| crystal | system | functional | remark | isotropic ²⁹Si hyperfine coupling a [MHz] | axial ²⁹Si hyperfine coupling b (A∥ = a + 2b) [MHz] |
|---|---|---|---|---|---|
| Si | Y_Si, charge 0, spin 1/2, about C1 symmetry, nucleus: Si with 4 Si at 2.34 to 2.36 Å, 5.27 Å from the atom with the most spin | hybrid DFT (HSE06) | sensitive to the k-mesh; the isotropic part lacks core polarization | -25.0 | -3.91 |